Simulation summary

1. (112̄0) In₃CuAg₄ surface (P3m1, trigonal), film 7.7 angstroms in thickness: HSE06 calculated energy gap 0.00 eV
2. (101̄0) AlNiSc surface (P6̄2m, hexagonal), film 17.7 angstroms in thickness: HSE06 calculated energy gap 0.00 eV